Calculated properties

DFT-PBEsol run on cubic MgScIrGe (F-43m, no. 216) finished: hole mass (harmonic mean over directions) = 0.420 m_e, shear modulus (Hill average) = 31.48 GPa, Young's modulus (Hill average) = 87.62 GPa, elastic constant C11 = 139.9 GPa, elastic constant C12 = 132.4 GPa
DFT-PBEsol run on trigonal BaIrPdO6 (P312, no. 149) (remark: without LO-TO splitting) finished: highest zone-center phonon = 669 cm⁻¹
PBEsol+SOC run on tetragonal ScAg5Si (P4/mmm, no. 123) finished: density of states within about 0.2 eV of the Fermi level = 0.512 states/eV per atom
DFT (LDA) run on hexagonal LiPtGa (P63/mmc, no. 194) finished: density of states within about 0.2 eV of the Fermi level = 0.314 states/eV per atom
PET-OMAD-S (machine-learned potential) run on pyrite-type GeO2 finished: bulk modulus = 259 GPa; vs experimental value: GeO2 (amorphous): bulk modulus 23 GPa
DFT (LDA) run on monoclinic Mo2SSe2Te (Pm, no. 6) finished: formation energy = -0.7 eV per atom
DFT-PBEsol run on tetragonal In4GeS3 (I4/mmm, no. 139) finished: elastic constant C33 = 130.4 GPa, elastic constant C44 = 28.67 GPa, Poisson's ratio (Hill average) = 0.280, longitudinal speed of sound in a polycrystal = 4.366 km/s, transverse speed of sound in a polycrystal = 2.414 km/s, elastic Debye temperature = 287.4 K
DFT-PBEsol run on tetragonal TbRu2B2 (I4/mmm, no. 139), at the lattice parameters of TbFe2B2 finished: density of states within about 0.2 eV of the Fermi level = 1.799 states/eV per atom, spin polarisation near the Fermi level = -58.80 %, largest spin moment on one atom = 6.003 μB